At the rev-vdW-DF2 level, atomic Cl adsorbed on Co/Si-terminated CoSi(100) precovered with 0.6 iPr-dad per nm² (1.56 nm² cell, iPr-dad: 1,4-diisopropyl-1,4-diazabutadiene) (remark: this method missed its lab check on clean surfaces) shows a surface binding energy of the adsorbate, E_b (negative if bound) of -3.61 eV. According to rev-vdW-DF2, the reaction ZrF* + H* → Zr* + HF* on Al-terminated D023-ZrAl3(110) (remark: the saddle is only one stage's, and another may be higher; DFT didn't follow the whole path) has a length of the breaking Zr-F bond in the transition state of 4.09 angstrom, a F-H bond length in the transition state (forming bond) of 0.98 angstrom, an imaginary frequency of the transition state (magnitude, rigid slab) of 55 cm^-1, a q_ads(TS), net Bader charge of 0.37 e and a ΔZPE‡ (forward) of 0.05 eV. According to rev-vdW-DF2//r²SCAN+rVV10, the reaction O-H* + GaEt3 → O-GaEt2* + C2H6 (first ligand exchange) on hydroxylated wurtzite ZnO(0001) with 5.6 bridging OH/nm² (1.08 nm² cell) (remark: r2SCAN+rVV10 missed its lab check on barriers; the polar slab has an unscreened field) has a reverse activation energy, taken as the largest rise from a minimum to a saddle point of 1.50 eV. According to HSE06-D3(BJ)//r²SCAN+rVV10, the reaction Al* + 3 F* + HI(g) → Al vacancy + AlF2I(g) + HF(g) at a top Al atom (originally bonded to 6 F) on α-AlF₃(011̄2) at the hexacoordinated surface site (1.92 nm² cell) (remark: r2SCAN+rVV10 missed its lab check on which materials etch) has an energy of the overall reaction per atom removed of 5.52 eV. According to HSE06, In-site C (CIn) in InAlP₂ (indium aluminum phosphide) (space group P4̄m2) (remark: a charge may not be stable; this method missed its lab check) has a donor level (+1/0) above E_v of 1.40 eV, a donor ionization energy (+1/0) of 0.87 eV, an acceptor ionization energy (0/-1) of 1.51 eV and an acceptor level (0/-1) below E_c of 0.76 eV. At the PBEsol level, Ru at the Σ17 (410)[001] symmetric tilt grain boundary in fcc Cu (one solute atom per 0.79 nm²) (remark: only its sign in r2SCAN was checked against measurements) shows a change in Griffith work of interfacial separation per solute atom (Rice-Wang, negative if embrittling), solute at the energetically preferred site on either fracture surface of 0.18 eV. According to r²SCAN on r²SCAN+rVV10 geometries, one HF molecule in SiOₓ (amorphous, x = 1.5, cell formula Si₄₄O₆₆) (remark: not checked against measurements; the glass is a bond-switching model; in some cells a lower path may be missing) has a 5-cell median of the bottleneck energy on the easiest permeation path through the glass, relative to the permeant in vacuum of 0.20 eV and a median diffusion activation energy E_D (5 cells, maximum along the most favourable pathway through the glass, measured from the most stable site) of 0.67 eV. According to harmonic transition-state theory on RPBE//rev-vdW-DF2, the reaction Ir(CH2CHCH2)(CO)3* → Ir(CH2CHCH)(CO)3* + H* on Ir(111) precovered with 5.6 CO per nm² (1.61 nm² cell) (remark: a bond is so stretched that an adsorbate may be little more than its pieces; a ligand is bound by another atom than usual; an adsorbed state may be short-lived; the barrier may be far too high, as the path may not begin at the reactant's lowest pose; may be too fast, as any rise to the separated fragments isn't counted) has a log10 of the forward rate coefficient in s⁻¹ at 200 °C of 2.0, a log10 of the forward rate coefficient in s⁻¹ at 300 °C of 3.9 and a log10 of the forward rate coefficient in s⁻¹ at 400 °C of 5.2.